Calculations on PtCo2Si2 [No. 127] with r2SCAN meta-GGA yield a Co–Si nearest-neighbor distance of 2.34 Å and a Pt–Si nearest-neighbor distance of 2.52 Å.
Calculations on Rh2TiMg2 [No. 65] with r2SCAN meta-GGA yield a Ti–Rh nearest-neighbor distance of 2.62 Å and a Mg–Rh nearest-neighbor distance of 2.73 Å.
Calculations on MnBaLiO3 [No. 63] with r2SCAN+U yield a Mn–O nearest-neighbor distance of 1.93 Å, a Li–O nearest-neighbor distance of 1.94 Å and a Ba–O nearest-neighbor distance of 2.74 Å.
Calculations on UPb3Na2Se6 [No. 12] with r2SCAN+rVV10 yield a U–Se nearest-neighbor distance of 2.83 Å, a Pb–Se nearest-neighbor distance of 2.98 Å and a Na–Se nearest-neighbor distance of 3.00 Å.